Computed values

Li3WF7 in R3m by r2SCAN+U => Li–F nearest-neighbor distance 1.81 angstrom, W–F nearest-neighbor distance 1.98 angstrom
O₁₂ReSc₆ in R-3, No. 148 by DFT (r2SCAN) => K0 179 GPa
Hf2Nb2Pd in I4/mmm by DFT (r2SCAN) => lightness in the CIE L*a*b* color space 81, CIELAB a* 0.00, CIE 1976 b* coordinate 2, CIELAB chroma 2
MnO₆PtSb in C2/c, No. 15 by r2SCAN+U => density 7.79 g/cm3
CaMnO₈S₂ in P-3m1, No. 164 by r2SCAN+U => TCW -13 K
TiTa2Mo6 in P-31m by DFT (r2SCAN) => shear modulus 91.1 GPa, Young's modulus 242 GPa, Poisson's ratio ν 0.33, density 11.3 g/cm3, bulk modulus 236 GPa, universal anisotropy index (5G_V/GR + KV/KR − 6) 0.28
IrNiYb in Imma, No. 74 by DFT (r2SCAN) => first-neighbor distance r(Ni–Ni) 2.51 angstrom, Ni–Ir nearest-neighbor distance 2.57 angstrom, Yb–Ir nearest-neighbor distance 2.98 angstrom
CdHo₄Rh in F-43m, No. 216 by DFT (r2SCAN) => shear modulus 29.2 GPa, Young's modulus 76.1 GPa, Poisson's ratio ν 0.30, density 9.55 g/cm3, bulk modulus 64.3 GPa, universal anisotropy index (5G_V/GR + KV/KR − 6) 0.02
Ba₂CoZn₄ in I4/mmm, No. 139 by DFT (r2SCAN) => mean Ba Bader volume 31.5 Å3, mean Co Bader volume 16.6 Å3, mean Zn Bader volume 27.9 Å3
AgNi₂Sc₃ in P4/mmm, No. 123 by DFT (r2SCAN) => Sc–Ni nearest-neighbor distance 2.72 angstrom, Sc–Ag nearest-neighbor distance 2.97 angstrom
CoS₄Ti₂ in C2/m, No. 12 by hybrid DFT (HSE06) => largest principal hole effective mass 1.7 mₑ, valence-band density-of-states effective mass 0.92 mₑ, valence-band effective DOS at 300 K 2.2e+19 per cm³
B₂Na₂O₁₀TeTm₂ in P2₁/c, No. 14 by hybrid DFT (HSE06) (remark: 4f levels left out) => theoretical smallest direct band-gap energy Eg,dir 5.12 eV, theoretical Eg (with SOC) 5.08 eV, theoretical Eg^dir (with SOC) 5.12 eV